Simulation summary

1. CoPtSi₄ in R3̄m, no. 166: SCAN DOS within ~0.4 eV of EF 0.211 states/eV per atom
2. Sn2S3Se in Pmc21, +2.4% uniaxial strain along [010], other dimensions held: DFT (LDA) (remark: doubtful) directional harmonic mean hole mass ⟨1/mh*⟩⁻¹ 0.685 m₀